Simulation summary

1. substitutional Sn on the Ga site plus added F near the a-SiO2/a-InGaZnO4 heterointerface (interface model 2), 2.5 angstroms inside the InGaZnO4 (amorphous) from interface 1: HISS (remark: one site in one model; includes a wider rearrangement of the stack; not checked against measurements) DFT reaction energy of passivation against F2 molecules, E_F at mid-gap in amorphous InGaZnO4 (negative values exothermic) -1.74 eV, ΔE_pass for HF → passivated defect + 1/2 H2, E_F at midgap of a-InGaZnO4 (negative = exothermic) 1.30 eV
2. Si dangling bond (backed by three O) with added F near the interface of SiO2 on Si(001) (model 4), 3.8 angstroms inside the SiO2 (amorphous) from interface 1: DFT-HSE06 (remark: one site in one model; the site was built around H, so may be tight; a lower structure may be missing; not checked against measurements) ΔE_rxn for passivation (ref. molecular F2, E_F at Si midgap, neg. = exothermic) -5.45 eV, defect passivation energy with HF as the reactant and 1/2 H2 as the byproduct (Fermi energy at the center of the silicon bandgap, negative if exothermic) -2.55 eV